First-principles data

compound & symmetry & system & functional & remark & ionization potential (IP) [eV] & experiment \\
\hline
LaCu2F6 & C2/m & (010) surface, 4.1 Å film & HISS & doubtful: the cells may be in different spin or electronic states, so their differences needn't come from the stated change & 5.47 & - \\
Na3GaI4 & I4/mmm & (100) surface, 12.8 Å film & hybrid DFT (HSE06) & - & 5.38 & - \\
Al3As2Sb & #31 & (100) surface plane, 12.4 Å film & rVV10 & - & 5.23 & - \\
Sc2Te3 & P21/m & (010) surface, 10.1 Å film & DFT (LDA) & - & 5.47 & - \\
B1 HNa & - & (001) surface plane, 9.6 Å film & DFT-PBEsol & - & 4.15 & - \\
BaCoCuF6 & #5 & (100) surface plane, 8.4 Å film & HISS & - & 8.12 & - \\
As4GaIn4P & #8 & (010) surface plane, 8.4 Å film & hybrid DFT (HSE06) & - & 5.39 & - \\
HgNa2Se2 & #139 & (100) surface plane, 10.6 Å film & TASK & - & 3.94 & - \\
Cu2O3 & #43 & (010) surface plane, 5.9 Å film & DFT-PBEsol & - & 6.73 & - \\
BaCoO8Te2 & #12 & (100) surface plane, 8.5 Å film & DFT (r2SCAN) & - & 6.10 & - \\
Cu2MgMnS4 & #121 & (100) surface plane, 8.0 Å film & r2SCAN+rVV10 & - & 5.06 & - \\
ordered Cs0.2K0.8H & #12 & (110) surface plane, 11.5 Å film & hybrid DFT (HSE06) & - & 3.90 & - \\
CdPb2S3 & #44 & (100) surface plane, 4.2 Å film & r2SCAN+rVV10 & - & 5.32 & - \\
Ga2TeS & - & sheet & DFT (LDA) & - & 5.58 & - \\
AuBa2N & #160 & (11-20) surface plane, 6.0 Å film & DFT (r2SCAN) & - & 2.45 & - \\
GeHgS & #156 & (11-20) surface plane, 7.1 Å film & DFT (LDA) & - & 5.52 & - \\
K2Li2S4Th & #12 & (010) surface plane, 6.2 Å film & HISS & - & 3.90 & - \\
Y2C & Fd-3m & (001) surface, 5.1 Å film & hybrid DFT (HSE06) & - & 2.92 & - \\
N3Sc2Y & #11 & (100) surface plane, 16.9 Å film & DFT (LDA) & - & 3.38 & - \\
ZrNH & F-43m & (110) surface, 5.3 Å film & DFT-PBEsol & - & 4.47 & - \\
BaO & #194 & (10-10) surface plane, 3.9 Å film & HSEsol & - & 3.76 & BaO (Fm-3m): ionisation energy 5 eV (photoemission threshold) \\
BaLaNO & #160 & (11-20) surface plane, 7.5 Å film & HISS & - & 2.79 & - \\
Ca4ClIN2 & #166 & (11-20) surface plane, 5.5 Å film & DFT-PBEsol & - & 3.01 & - \\
CdGa2GeO6 & #15 & (001) surface plane, 7.9 Å film & hybrid DFT (HSE06) & - & 7.63 & - \\
As4Ba3Si2 & #15 & (001) surface plane, 6.5 Å film & DFT-PBEsol & doubtful: this method may have relaxed the cell to another structure than the given one & 3.67 & - \\
Cl6MnSnTl2 & #148 & (11-20) surface plane, 11.1 Å film & HSE12 & not the ground state & 6.70 & - \\
Ba2MnO6Po & #225 & (110) surface plane, 11.6 Å film & vdW-DF-C09 & not the ground state & 3.68 & - \\
LiCl2 & P-1 & (100) surface, 17.5 Å film & DFT (r2SCAN) & - & 7.23 & - \\
Cl3TlZn & #12 & (001) surface plane, 4.9 Å film & HSE12 & - & 8.05 & - \\
Hg3Se2Te & #9 & (010) surface plane, 20.0 Å film & mBEEF & - & 5.41 & - \\
Sn3GeSi2 & Cm & (010) surface, 8.5 Å film, hydrogen-capped & rMS-RPBEl & - & 4.54 & - \\
β-Ni2O7P2 & - & (110) surface plane, 9.9 Å film & BEEF-vdW & not the ground state & 6.98 & - \\